The reaction Si-Si + NH3 → Si-NH2 + H-Si of one molecule with one Si-Si bond in amorphous hydrogenated silicon with 10 at.% hydrogen content (simulated as H₁₂Si₁₀₈) (at one 2.45 Å bond picked for a low product, with the attacked Si bonded to 1 H and 3 Si, and the leaving Si to 4 Si at angles of 109°, 119° and 122° to the bond) was studied in transition-state theory on r2SCAN+rVV10 (remark: not checked against measurements; a learned potential made the glass; other bonds change too; some cells of the glass have a lower form; the highest of 2 saddles; the energy may include a settling of the glass; no tunnelling or back reaction), where its lg r at 400 °C (reaction frequency r per bond in s⁻¹, gas uptake equilibrated at 1 bar) equals -1.2 and its lg r at 900 °C (reaction frequency r per bond in s⁻¹, gas uptake equilibrated at 1 bar) equals 3.8.
The reaction P=O + H2O → P(OH)-OH of one molecule with one P=O bond in Si₂₈B₆P₄O₇₅ glass (a borophosphosilicate with Si, B and P in the atomic proportions 14:3:2) (at one 1.45 Å bond picked as typical, with the attacked P bonded to O at 1.45, O at 1.57, O at 1.57 and O at 1.58 Å, and the double bond's O to P at 1.45 Å, the 1st of 2 such) was studied in transition-state theory on r2SCAN+rVV10 (remark: not checked against measurements; the glass is a bond-switching model; other bonds change too; may be several orders of magnitude too high; no tunnelling or back reaction), where its lg r at 25 °C (reaction frequency r per bond in s⁻¹, gas uptake equilibrated at 1 bar) equals -10.4.